NaYRuH6 (No. 216), Mg(Na) by HSE06 -> trap level E_t − E_v (0/+) 3.88 eV, trap depth E_c − E_t (0/+) 0.07 eV
CsSbF6 (No. 148), Si(Sb) by r²SCAN with HSE06 band edges -> unpaired electron number in the q = +1 state 0.00, unpaired electron number in the q = 0 state 1, unpaired electron number in the q = -1 state 0.00
ZnTi(SO4)3(11-20) surface (No. 161), top layer 3 O, then O, S and S2O3, from the bulk band edges by HSE06 -> VBM depth below vacuum 10.79 eV
MgBeSn2P4 (No. 82), H(i) by r²SCAN with HSE06 band edges -> trap level E_t − E_v (−/+) 1.25 eV, trap depth E_c − E_t (−/+) 0.63 eV
NiMn0.75Ti0.25O3 (No. 148), random substitutional alloy by r²SCAN+U -> mean Ti–O NN distance 1.96 Å, mean Mn–O NN distance 1.91 Å
CrICl2 (C2/m) by r²SCAN+U+rVV10 -> hull distance 9 meV atom⁻¹, crystallographic density D_x 3.92 g/cc, SOC-corrected formation energy -1.128 eV atom⁻¹ [experiment: CrICl2 (phase not stated): formation enthalpy = -100 kcal/mol (298 K)]
BaAgP3O9 (P212121), Ba on Ag's site by HSE06 -> trap level E_t − E_v (−/+) 3.84 eV, trap depth E_c − E_t (−/+) 1.29 eV
Ge0.976Zr0.024O2 (P42/mnm), random alloy by r2SCAN -> E_form -1.85 eV atom⁻¹
NH4BePO4(1 1 0) surface (No. 33), top layer half a layer of O, then 2 H by r2SCAN -> surface energy per unit area 0.52 J m⁻²
monoclinic ZrO2, Mg(Zr) by HSE06 -> trap level E_t − E_v (2−/0) 1.37 eV, trap depth E_c − E_t (2−/0) 3.89 eV
K3Zr(SO4)F5·H2O(0 2 1) surface (No. 14), top layer K, then H, from the bulk band edges by r2SCAN -> conduction band minimum below the vacuum level 0.93 eV
wurtzite AlAs (P63mc), As on Al's site by r²SCAN with HSE06 band edges (remark: further charges may be stable) -> PL FWHM (300 K, electron capture, initial charge +1) 0.24 eV